## amorphous SiO₂ with 4.1 OH per square nanometre, following O-H* + MoOF₄ → O-MoOF₃* + HF, H2 adsorbed, surface cell area 1.45 nm², p = 10 Pa
transition-state theory on ωB97M-V//r2SCAN+rVV10 results
remark: not checked against measurements; one patch of a glass that a learned potential made; the slab has a lower form
log10 of the equilibrium fractional coverage by the intact molecule, ignoring reactions (250 °C): -6.8

## amorphous Si3N4 with 4.3 NH2 and 4.3 NH per nm², Mo(CO)6 adsorbed on a full inhibitor layer of CF3COOH (bound by CF3COOH + NH2* → C2O2F3* + NH3; 3.4 per nm²), 1.16 nm² cell, gas at 10 Pa
transition-state theory on HSE06-D3(BJ)//r2SCAN+rVV10 results
remark: not checked against measurements; one patch of a glass that a learned potential made; the slab has a lower form; with estimated vibrations
log10 of the equilibrium fractional coverage by the intact molecule, ignoring reactions (250 °C): -8.7